Computed values

formula & symmetry & system & functional & remark & result \\
\hline
intermetallic CoAl & Pm$\bar{3}$m & fixed RhAl cell & PBE & doubtful & net spin moment 0.03 μB/atom \\
vanadium tantalum carbide (VTaC$_{2}$) & P4/mmm & - & MACE-MPA-0 (machine-learned potential) & - & mean atomic volume 10.2 Å³/atom \\